DFT results

| Formula | Symmetry | Case | Functional | Remark | Change in formation energy per unit tensile biaxial strain in the (001) plane for charge state +1 with the Fermi level at the valence band maximum [meV/%] | Slope of defect formation energy vs. tensile strain, uniaxial stress along [100], charge +1, Fermi level at the valence band edge [meV/%] |
|---|---|---|---|---|---|---|
| InGaZnO4 | P2/m | pair made of a lithium-on-zinc substitution and a silicon-on-gallium substitution, with its cations ordered, in its lowest form at each charge | HSEsol | the supercell may bias an open shell's anisotropy; not checked against measurements | 200 | 25 |